Y2AuZn4Ga3 (P-4m2) / r2SCAN / bulk modulus 92 GPa
Er6Mn23 (No. 225) / r2SCAN / bulk modulus 70 GPa